Ti₂VS₃ (P6₃22) was studied in LDA (remark: doubtful: it includes the strain energy of another functional's geometry), where its mixing energy relative to TiS and VS in the P63/mmc structure equals 5.010 meV/atom.